{"formula": "Mo6TlTe8", "sg": "R-3, No. 148", "xc": "PBE", "remark": "doubtful: it includes the strain energy of another functional's geometry", "ΔH_f [eV per atom]": -0.2}
{"formula": "PI3 (phosphorus triiodide)", "sg": "R-3, No. 148", "xc": "PBE+D3(BJ)", "ΔH_f [eV per atom]": -0.4, "measured": "PI3 (P63): formation enthalpy = -10.9 kcal/mol (298 K, relative to white phosphorus)"}
{"formula": "Co3Ni", "sg": "P-6m2, No. 187", "xc": "WC", "remark": "doubtful: it includes the strain energy of another functional's geometry", "ΔH_f [eV per atom]": 0.0}
{"formula": "Ni3Pd", "sg": "Fm-3m", "xc": "r2SCAN", "ΔH_f [eV per atom]": 0.1}
{"formula": "BiSbBr6", "case": "nanosheet", "xc": "r2SCAN", "remark": "doubtful: it includes the strain energy of another functional's geometry", "ΔH_f [eV per atom]": -0.9}
{"formula": "ordered Mg0.25Cd0.5Hg0.25Te", "sg": "Cm, No. 8", "xc": "MACE-MPA-0+D3(BJ) (machine-learned potential)", "ΔH_f [eV per atom]": -0.4}
{"formula": "Ga4Al3P7", "sg": "R3m, No. 160", "case": "R3m site ordering, fraction of unlike pairs = 29%", "xc": "PBE", "ΔH_f [eV per atom]": -0.5}
{"formula": "MnBC", "sg": "P-6m2", "xc": "PBE", "remark": "doubtful", "ΔH_f [eV per atom]": 0.1}
{"formula": "WMoRh3Al7", "sg": "P312", "xc": "PET-OMAD-S (machine-learned potential)", "ΔH_f [eV per atom]": -0.4}
{"formula": "FePtNi6", "sg": "Pmm2, No. 25", "xc": "r2SCAN", "remark": "doubtful: it includes the strain energy of another functional's geometry", "ΔH_f [eV per atom]": -0.1}
{"formula": "CrTiCN", "sg": "P4/mmm, No. 123", "xc": "LDA", "remark": "not the ground state", "ΔH_f [eV per atom]": -0.8}
{"formula": "Cr2OTeI2", "sg": "Pmm2, No. 25", "xc": "PBEsol", "remark": "doubtful: it includes the strain energy of another functional's geometry", "ΔH_f [eV per atom]": -0.5}
{"formula": "AuHg", "sg": "P6_3/mmc, No. 194", "xc": "r2SCAN", "ΔH_f [eV per atom]": 0.0}
{"formula": "Sr4Nb2O9", "sg": "P-3m1, No. 164", "xc": "SCAN", "remark": "doubtful: it includes the strain energy of another functional's geometry", "ΔH_f [eV per atom]": -3.2}
{"formula": "SnGeO2", "sg": "Cmc21", "xc": "LDA", "remark": "doubtful: it includes the strain energy of another functional's geometry", "ΔH_f [eV per atom]": -1.3}
{"formula": "TiW2VSi4", "sg": "Pmm2, No. 25", "xc": "rVV10", "remark": "doubtful: it includes the strain energy of another functional's geometry", "ΔH_f [eV per atom]": -0.1}